Computed values

Cl₂O₂Pb₂Sr (C2/m) was studied in rVV10 (remark: doubtful), where its hole mass (harmonic mean over directions) equals 2.906 m_e.
The (100) surface of CaTiN2 (Pmmn) (3.6 Å film) was studied in DFT-PBEsol, where its ionization energy equals 3.45 eV.